{"formula": "CHF3 on amorphous Al2O3 bearing 7.2 nm⁻² F", "case": "molecularly adsorbed at 0.90 per nm²", "xc": "ωB97M-V//r2SCAN+rVV10", "remark": "not checked against measurements; one small patch, and a learned potential made the glass; the surface is metastable, as it has a lower form", "adsorption energy (negative if bound) [eV]": -0.73}
{"formula": "Al(CH3CH(CH2)CH3)2Cl adsorbed on Al-terminated θ-CuAl2(001)", "xc": "RPBE//rev-vdW-DF2", "remark": "the same calculation in rev-vdW-DF2 missed its lab check", "adsorption energy (negative if bound) [eV]": -0.29, "formation energy (against Al(s), CH4(g), HCl(g) and H2(g)) [eV]": 4.96}
{"formula": "CHF3 on fluorinated m-HfO2(001) (7.6 bridging F/nm²)", "case": "molecularly adsorbed at 0.95 per nm²", "xc": "ωB97M-V//r2SCAN+rVV10", "remark": "not checked against measurements; one of several forms of this termination; the surface is metastable, as it has a lower form", "adsorption energy (negative if bound) [eV]": -0.63}
{"formula": "SiH4 on hydroxylated anatase TiO2(001) with 4.7 terminal OH per nm²", "case": "molecularly adsorbed at 0.78 per nm²", "xc": "RPBE-D3//r2SCAN+rVV10", "remark": "not checked against measurements; the real surface's reconstruction is left out", "adsorption energy (negative if bound) [eV]": -0.32}
{"formula": "PH3 adsorbed on the clean m-ZrO2(-111) surface", "case": "molecularly adsorbed at 0.75 per nm²", "xc": "ωB97M-V//r2SCAN+rVV10", "remark": "not checked against measurements", "adsorption energy (negative if bound) [eV]": -0.71}
{"formula": "RuO4 on Ru(0001) precovered with 0.25 ML O in hcp sites, (2×2) cell", "case": "molecularly adsorbed at 0.99 per nm²", "xc": "vdW-DF2", "remark": "not checked against measurements; partly dissociated, with a bond stretched by over 18%; at best metastable, as a reacted form is lower in r2SCAN+rVV10", "adsorption energy (negative if bound) [eV]": -2.46}
{"formula": "Cl2 adsorbed on Si0.5Ge0.5(100)-(2×1), with one Cl on each dimer atom", "case": "coverage 0.82 per nm², intact", "xc": "HSE06-D3//r2SCAN+rVV10", "remark": "not checked against measurements; one random arrangement of the alloy; at best metastable, as a reacted form is lower in r2SCAN+rVV10", "adsorption energy (negative if bound) [eV]": -0.22}
{"formula": "C2H2 on Mo(321)", "xc": "optB88-vdW//rev-vdW-DF2", "remark": "the same calculation in rev-vdW-DF2 missed its lab check", "adsorption energy (negative if bound) [eV]": -3.67, "formation energy (against CH4(g) and H2(g)) [eV]": 0.76}
{"formula": "Cl adatom on Rh(111) precovered with 7.0 Cl atoms per nm²", "case": "slab cell with a surface area of 1.01 nm²", "xc": "optB88-vdW//rev-vdW-DF2", "remark": "the same calculation in rev-vdW-DF2 missed its lab check on clean surfaces", "adsorption energy (negative if bound) [eV]": -2.53, "change in adsorption energy from the clean surface (positive if weaker) [eV]": 0.99}
{"formula": "Pt(MeCp)Me3 adsorbed on bare amorphous InGaZnO4", "case": "molecularly adsorbed at 0.86 per nm²", "xc": "r2SCAN+rVV10", "remark": "not checked against measurements; one small patch, and a learned potential made the glass", "adsorption energy (negative if bound) [eV]": -1.55}
{"formula": "CH4 adsorption complex on clean Ni(111)", "case": "molecularly adsorbed at 1.20 per nm²", "xc": "r2SCAN+rVV10", "remark": "this method missed its lab check", "adsorption energy (negative if bound) [eV]": -0.17}
{"formula": "atomic Cl adsorbed on α-cristobalite SiO2(101) with 4.9 NH2 per nm²", "case": "0.61 adsorbates per nm²", "xc": "RPBE-D3//r2SCAN+rVV10", "remark": "not checked against measurements; the surface is metastable, as it has a lower form", "adsorption energy (negative if bound) [eV]": -0.93, "adsorption energy (against half a free Cl2 molecule) [eV]": 0.36}
{"formula": "AlCl3 on wurtzite ZnO(0001) fluorinated with 5.6 nm⁻² bridging F", "case": "molecularly adsorbed at 0.92 per nm²", "xc": "ωB97M-V//r2SCAN+rVV10", "remark": "not checked against measurements; partly dissociated, with a bond stretched by over 18%; the slab has an unscreened polarization field; counts from the monomer, though the vapour can be largely dimers; at best metastable, as a reacted form is lower in r2SCAN+rVV10; a bond of the surface opens", "adsorption energy (negative if bound) [eV]": -3.62}
{"formula": "HNMe2 adsorbed on bare rutile SnO2(110)", "case": "coverage 0.78 per nm², intact", "xc": "RPBE-D3//r2SCAN+rVV10", "remark": "depends on the slab's thickness", "adsorption energy (negative if bound) [eV]": -1.95}
{"formula": "ZnEt2 adsorbed on bare MgO(100)", "case": "coverage 0.71 per nm², intact", "xc": "ωB97M-V//r2SCAN+rVV10", "remark": "not checked against measurements", "adsorption energy (negative if bound) [eV]": -0.90}
{"formula": "C2H6 adsorbate on Si-terminated RhSi(011) with the MnP structure (lattice axes b < a < c)", "xc": "r2SCAN+rVV10//rev-vdW-DF2", "remark": "the same calculation in rev-vdW-DF2 missed its lab check", "adsorption energy (negative if bound) [eV]": -0.30, "formation energy (against CH4(g) and H2(g)) [eV]": 0.50}
{"formula": "SiCl2 adsorption on Si(100)-2×1 with a single H on each atom of every dimer", "case": "molecularly adsorbed at 0.85 per nm²", "xc": "ωB97M-V//r2SCAN+rVV10", "remark": "not checked against measurements; at best metastable, as a reacted form is lower in r2SCAN+rVV10", "adsorption energy (negative if bound) [eV]": -0.54}
{"formula": "CH3CHCH2* on Al-terminated RuAl(100)", "xc": "rev-vdW-DF2", "remark": "this method missed its lab check", "adsorption energy (negative if bound) [eV]": -0.86, "formation energy (against CH4(g) and H2(g)) [eV]": 1.97}
{"formula": "H2O on GaN(0001) with 0.75 F per top Ga atom", "case": "molecularly adsorbed at 0.95 per nm²", "xc": "RPBE-D3//r2SCAN+rVV10", "remark": "not checked against measurements; the slab has an unscreened polarization field; a bond of the surface opens", "adsorption energy (negative if bound) [eV]": -1.57}
{"formula": "NHNH adsorbed on Mo/N-terminated β-Mo2N(001)", "xc": "optB88-vdW//rev-vdW-DF2", "remark": "the same calculation in rev-vdW-DF2 missed its lab check", "adsorption energy (negative if bound) [eV]": -3.58, "formation energy (against NH3(g) and H2(g)) [eV]": -0.40}
{"formula": "MoF4 adsorbed on Mo/Si-terminated tetragonal MoSi2(110)", "xc": "r2SCAN+rVV10//rev-vdW-DF2", "remark": "the same calculation in rev-vdW-DF2 missed its lab check", "adsorption energy (negative if bound) [eV]": -4.04, "formation energy (against Mo(s), HF(g) and H2(g)) [eV]": -4.04}
{"formula": "EtI adsorbed on diamond(100)-(2×1), with one H on each dimer atom", "case": "coverage 0.99 per nm², intact", "xc": "r2SCAN+rVV10", "remark": "not checked against measurements", "adsorption energy (negative if bound) [eV]": -0.37}
{"formula": "atomic I on the mixed Ni/Si-terminated NiSi(111) surface", "xc": "r2SCAN+rVV10//rev-vdW-DF2", "remark": "the same calculation in rev-vdW-DF2 missed its lab check", "adsorption energy (negative if bound) [eV]": -2.91, "formation energy (against HI(g) and H2(g)) [eV]": -1.82}
{"formula": "SiMe3Cl adsorbed on bare β-Si3N4(0001)", "case": "molecularly adsorbed at 0.67 per nm²", "xc": "HSE06-D3//r2SCAN+rVV10", "remark": "not checked against measurements; the surface is metastable, as it has a lower form; at best metastable, as a reacted form is lower in r2SCAN+rVV10", "adsorption energy (negative if bound) [eV]": -1.44}